formula	symmetry	case	theory	remark	formation energy [eV per atom]
As2O3	-	2D sheet	GGA-PBEsol	-	-1.2
tetragonal Ba2NbTiO6	P4/mmm, No. 123	-	SCAN	doubtful: it includes the strain energy of another functional's geometry	-3.4
Ni4GeSi3	Pm	-	GGA-PBE	-	-0.4
tetragonal Co2PtNi	P4/mmm, No. 123	-	LDA	doubtful: it includes the strain energy of another functional's geometry	0.0
CoFePtNi	Pmmm	-	SevenNet-l3i5 (machine-learned potential)	-	-0.1
monoclinic In5AlN6	Cm, No. 8	-	MACE-MPA-0 (machine-learned potential)	-	-0.2
orthorhombic Mo12NiAl3	Pmmm, No. 47	-	GGA-PBE	-	-0.2
rhombohedral Li2Cd2NP	R3m, No. 160	-	r²SCAN+rVV10	doubtful: it includes the strain energy of another functional's geometry	-0.3
rhombohedral ScTiH4	R-3m, No. 166	-	GGA-PBEsol	-	-0.7
rhombohedral Zr5C2N3	R-3m, No. 166	-	rVV10	doubtful: it includes the strain energy of another functional's geometry	-1.5
PbZn2Se3	Immm	-	LDA	-	-0.4
trigonal Mg6S3SeTe2	P3m1, No. 156	-	r²SCAN+D3(BJ)	doubtful: it includes the strain energy of another functional's geometry	-1.4